DFT (PBEsol) run on HfAu3 (Pmmn), with the a axis shorter than b (remark: not checked against measurements) finished: squared Drude plasma energy (along a) = 19.9 eV², squared Drude plasma energy (along b) = 32.7 eV², squared Drude plasma energy (along c) = 12.6 eV²